DFT results

| formula | system | method | net IAO charge on the outer-sphere waters [e] |
|---|---|---|---|
| aqueous species TeO(C6H5O7)(OH)3²⁻ | octahedral, singlet, ligand bound by 1 alcohol O and 1 carboxyl O, protonated at carboxyl O; ligand, in any protonation state: citrate | ωB97M-V/SMD//B3LYP-D4 with 12 explicit outer waters | -0.47 |
| Fe(C2O4)(OH)(H2O)3⁻ (aq) | octahedral, quintet, ligand bound by 2 carboxyl O; ligand, in any protonation state: oxalate | ωB97M-V/SMD//B3LYP-D4 with 12 explicit outer waters | -0.21 |
| aqueous [Sb(C4H4O6)(OH)4]⁻ | octahedral, singlet, ligand bound by 1 alcohol O and 1 carboxyl O, protonated at alcohol O and carboxyl O; ligand, in any protonation state: L-tartrate | ωB97M-V/SMD//B3LYP-D4 with 12 explicit outer waters | -0.12 |
| TiO(C4H6O5)(H2O)4²⁺ (aq) | octahedral, singlet, ligand bound by 1 carboxyl O, protonated at alcohol O and carboxyl O ×2; ligand, in any protonation state: L-malate | ωB97M-V/SMD//B3LYP-D4 with 12 explicit outer waters | 0.74 |